* surface reaction CH3NC(CH3)NC(ads) + O(ads) → CH2NC(CH3)NC(ads) + OH(ads) on Ru(0001): RPBE//rev-vdW-DF2 activation barrier from the separately adsorbed reactants 1.47 eV
* reaction Ir(MeCp)(cod)* + O* → Ir(cyclo[C(CH2)CHCHCHCH])(cod)* + OH* on Ir(211), cod: 1,5-cyclooctadiene: optB88-vdW//rev-vdW-DF2 (remark: the same calculation in rev-vdW-DF2 missed its lab check) activation barrier from the separately adsorbed reactants 1.56 eV
* the reaction CH3N(C)CH2C(CH2)O* + O* → CH3N(C)CH2C(CH)O* + OH* on Ni(111): RPBE//rev-vdW-DF2 activation barrier from the separately adsorbed reactants 1.25 eV
* elementary step *Zn(C2H5)2 + *MoO2F2 → *Zn(C2H5)2F + *MoO2F on the Mo(110) surface: optB88-vdW//rev-vdW-DF2 (remark: the same calculation in rev-vdW-DF2 missed its lab check; a lower path, on which other bonds change too, may exist; only an estimate, as no saddle converged) activation barrier from the separately adsorbed reactants 0.64 eV
* reaction Rh(acac)2* + O* → Rh(acac)* + CH3C(O)2CHC(CH3)O* on Rh(111), acac: acetylacetonate: rev-vdW-DF2 (remark: this method missed its lab check; close to its periodic image, so may depend on the cell's size; DFT didn't follow the whole path) activation barrier from the separately adsorbed reactants 2.25 eV
* elementary step MoOCl4* + SiI3* → MoOCl3* + SiClI3* on Si-terminated Mo3Si(110): rev-vdW-DF2 (remark: this method missed its lab check) activation barrier from the separately adsorbed reactants 1.08 eV
* surface reaction WOCl4(ads) + B(ads) → WOCl3(ads) + BCl(ads) on W(110): r²SCAN+rVV10//rev-vdW-DF2 (remark: the same calculation in rev-vdW-DF2 missed its lab check; the barrier may be far too high, as the path may not begin at the reactant's lowest pose) activation barrier from the separately adsorbed reactants 0.73 eV
* AlH(CH3)2(ads) + TiI4(ads) → AlH(CH3)2I(ads) + TiI3(ads) on Al-terminated γ-TiAl(110): optB88-vdW//rev-vdW-DF2 (remark: the same calculation in rev-vdW-DF2 missed its lab check; an adsorbed state has a lower form, perhaps behind a barrier; close to its periodic image, so may depend on the cell's size; only an estimate, as no saddle converged; the top lies below the separated reactants or products) activation barrier from the separately adsorbed reactants -1.31 eV
* surface reaction CHC(O)CH2O(ads) + O(ads) → CHC(O)CHO(ads) + OH(ads) on Cu(111): RPBE//rev-vdW-DF2 activation barrier from the separately adsorbed reactants 1.12 eV
* the reaction MoO2Cl2* + SiH3* → MoO2Cl* + SiH3Cl* on Si-terminated hexagonal MoSi2(10-11): rev-vdW-DF2 (remark: this method missed its lab check; further bonds break past the saddle) activation barrier from the separately adsorbed reactants 0.98 eV
* the reaction TaI5* + Al* → TaI4* + AlI* on Al-terminated Al3Ta(110): optB88-vdW//rev-vdW-DF2 (remark: the same calculation in rev-vdW-DF2 missed its lab check; close to its periodic image, so may depend on the cell's size) activation barrier from the separately adsorbed reactants 0.04 eV
* Al(N(CH3)2)3* + ScBr3* → Al(N(CH3)2)3Br* + ScBr2* on the Al/Sc-terminated Al3Sc(111) surface: r²SCAN+rVV10//rev-vdW-DF2 (remark: the same calculation in rev-vdW-DF2 missed its lab check) activation barrier from the separately adsorbed reactants 1.31 eV
* the reaction MoI4* + H* → MoI3* + HI* on Si-terminated Mo5Si3(110): optB88-vdW//rev-vdW-DF2 (remark: the same calculation in rev-vdW-DF2 missed its lab check; only an estimate, as no saddle converged) activation barrier from the separately adsorbed reactants 1.52 eV
* reaction H2O* + I* → HI* + OH* on Si-terminated NbSi2(10-12): RPBE//rev-vdW-DF2 activation barrier from the separately adsorbed reactants 0.91 eV
* elementary step *SiH4 + *Cl → *SiH3 + *HCl on the Si-terminated RhSi(011) surface (MnP structure, b < a < c): rev-vdW-DF2 (remark: this method missed its lab check) activation barrier from the separately adsorbed reactants 1.51 eV
* surface reaction Ti(N(CH3)2)2Cl2(ads) + Al(C2H5)2(ads) → Ti(N(CH3)2)2Cl(ads) + Al(C2H5)2Cl(ads) on aluminum-terminated Al3Ti(110): optB88-vdW//rev-vdW-DF2 (remark: the same calculation in rev-vdW-DF2 missed its lab check) activation barrier from the separately adsorbed reactants 0.60 eV
* the reaction Ta(CH3)2* + H* → Ta(CH3)* + CH4* on N-terminated ε-TaN(10-11): RPBE//rev-vdW-DF2 (remark: the saddle is only one stage's, and another may be higher; DFT didn't follow the whole path) activation barrier from the separately adsorbed reactants 1.72 eV
* reaction H2O* + Cl* → HCl* + OH* on Si-terminated TaSi2(10-12): r²SCAN+rVV10//rev-vdW-DF2 (remark: the same calculation in rev-vdW-DF2 missed its lab check) activation barrier from the separately adsorbed reactants 0.68 eV
* surface reaction RuCl2(CO)3_ads + Al_ads → RuCl(CO)3_ads + AlCl_ads on Al-terminated RuAl(100): rev-vdW-DF2 (remark: this method missed its lab check; a lower minimum lies just before the saddle; the top lies below the separated reactants or products) activation barrier from the separately adsorbed reactants -0.10 eV
* reaction Ti(N(CH3)2)2* + H* → Ti(N(CH3)2)* + HN(CH3)2* on Si/Ti-terminated C54-TiSi2(131) (axes a < b < c): rev-vdW-DF2 (remark: this method missed its lab check; the saddle has no imaginary mode on a rigid slab; the surface itself rearranges; the saddle is only one stage's, and another may be higher; DFT didn't follow the whole path) activation barrier from the separately adsorbed reactants 1.38 eV